compound, space group, system, method, remark, result
SnSi11, #8, "ε_[001] = -1.5%, uniaxial", PBE, -, lattice parameter a 17.21 Å; b lattice parameter 3.936 Å; cell parameter along the c axis 7.757 Å; ρ 2.774 g/cm^3; mean nearest-neighbor separation 2.369 Å; shortest Si nearest-neighbour distance 2.337 Å
MgSrO2, #62, -, MACE-MPA-0 (machine-learned potential), -, VRH shear modulus G 48.52 GPa; Young's modulus (Voigt–Reuss–Hill average) 120.5 GPa; maximum zone-centre vibrational frequency of the computational cell 635.5 cm⁻¹; Poisson's ratio (Voigt–Reuss–Hill average) 0.242; polycrystalline longitudinal sound velocity 5.840 km s⁻¹; polycrystalline shear wave velocity 3.407 km s⁻¹
Zr2PbBaO6, #25, -, r2SCAN, doubtful, mh* (harmonic average over directions) 1.721 m₀
VNa3Ge2O7, #194, -, PBE+U, -, maximum local spin moment 1.870 Bohr magnetons